PBEsol predicts that W (Im-3m) (under a constant hydrostatic pressure of 8 GPa, in tension along [111], other stresses relaxed, stress and strain counted from the hydrostatic state) has a Cauchy stress at 1% tensile strain of 4.01 GPa, a Cauchy stress at 2.5% tensile strain of 9.35 GPa, a Cauchy stress at 5% tensile strain of 17.2 GPa, a Cauchy stress at 7.5% tensile strain of 23.6 GPa, a Cauchy stress at 10% tensile strain of 28.3 GPa and a Cauchy stress at 12.5% tensile strain of 32.5 GPa.
r²SCAN gives an ordered alloy formed by replacing 1 out of every 16 Si atoms with Ge in Si (#227) (F-43m Si<sub>15</sub>Ge cell, zero net charge, [111] tensile loading, transverse and shear stresses relaxed) a Cauchy stress at 15% tensile strain of 20.2 GPa, a Cauchy stress at 17.5% tensile strain of 20.9 GPa, a Cauchy stress at 20% tensile strain of 20.9 GPa and a Cauchy stress at 22.5% tensile strain of 20.0 GPa.